{"compound": "HfNbTi2O8", "space_group": "Pmmm", "system": "-2.4% biaxial strain in the (001) plane", "method": "MACE-MPA-0 (machine-learned potential)", "strain energy per atom [meV/atom]": 21.99, "mean in-plane stress σ_∥ (positive = tensile) [GPa]": -13.26}
{"compound": "inverse perovskite Ca3SnO", "system": "+1.5% biaxial (001) strain at constant perpendicular cell length", "method": "PBEsol", "strain energy per atom [meV/atom]": 4.312, "mean in-plane stress σ_∥ (positive = tensile) [GPa]": 2.074}
{"compound": "Chevrel-phase BaMo6S8", "system": "(0001)-plane biaxial strain: +1.6%", "method": "PBEsol", "strain energy per atom [meV/atom]": 3.653, "mean in-plane stress σ_∥ (positive = tensile) [GPa]": 1.854}
{"compound": "rock-salt LaAs", "space_group": "Fm-3m", "system": "-3.6% biaxial strain in the (001) plane", "method": "LDA", "strain energy per atom [meV/atom]": 51.94, "mean in-plane stress σ_∥ (positive = tensile) [GPa]": -8.926}